PBEsol run on ZrN (zirconium nitride) (Fm-3m), randomly distributed O_N substitutional defects, 12.0 per 100 lattice sites, or 24% of the N sites finished: root-mean-square displacement of the atoms from their lattice sites = 0.05 Å, largest principal strain against the perfect crystal at equal volume (in any cell, uncertain by up to 2 points) = 0.2 %